First-principles data

Task: estimate the r2SCAN+rVV10 result for tetragonal hafnium vanadium silicide HfVSi (P4/nmm) (remark: doubtful: it includes the strain energy of another functional's geometry).
Answer: formation energy -0.80 eV/atom

Q: What does DFT (PBEsol) give for a substitutional N impurity at the S site (next to 2 Nb and 1 Ti) in orthorhombic titanium niobium sulfide TiNbS4 (Cmmm) (1 out of 16)?
A: The density of states within about 0.4 eV of the Fermi level is 0.390 states/eV per atom.

Q: What does DFT (PBEsol) give for the (11-20) surface of hexagonal CsMgCl3 (P63/mmc) (14.9 Å film) (remark: doubtful: it includes the strain energy of another functional's geometry)?
A: The surface energy is 0.20 J/m2.

Q: What does r2SCAN+rVV10 give for a sheet of ZrSSe (R3m) (1 layer) (remark: doubtful: it includes the strain energy of another functional's geometry)?
A: The formation energy is -1.46 eV/atom.

Q: What does PET-OMat-S (machine-learned potential) give for orthorhombic intermetallic Au2Ag (010) (Immm) (thickness t = 8.2 Å)?
A: The surface energy is 0.84 J/m2.

Q: What does PET-OMat-S (machine-learned potential) give for a (001) slab of orthorhombic cobalt monoboride (CoB) (Pnma) (thickness t = 5.9 Å)?
A: The surface energy is 2.85 J/m2.

Task: estimate the HSE06+D3(BJ) result for a substitutional Pb impurity at the Al site (site 2 of 2) in monoclinic Al2In3NAs4 (Cm) (1 out of 6).
Answer: computed gap between filled and empty levels 0.000 eV

Q: What does PBE+D3(BJ) give for an ultrathin sheet of tetragonal zinc selenide (ZnSe) (P4/nmm) (2-layer-thick film)?
A: The ionization energy is 5.75 eV.
In experiments on ZnSe (F-43m), the ionisation energy is 6.82 eV (vacuum-cleaved surface).

Q: What does PET-MAD-S 1.6 (machine-learned potential) give for tetragonal rubidium lithium sulfide RbLiS (100) (P4/nmm) (thickness t = 8.7 Å)?
A: The surface energy is 0.42 J/m2.

Q: What does DFT (PBEsol) give for a (010) slab of monoclinic yttrium tantalate (YTaO4) (P2/c) (thickness t = 5.4 Å) (remark: doubtful: it includes the strain energy of another functional's geometry)?
A: The surface energy is 0.76 J/m2.

Task: estimate the DFT (PBEsol) result for hexagonal molybdenum phosphide.
Answer: formation energy -0.77 eV/atom

Task: estimate the PBE+D3(BJ) result for an ultrathin sheet of trigonal VAsBr (P3m1) (layer number N = 1) (remark: doubtful).
Answer: work function 4.29 eV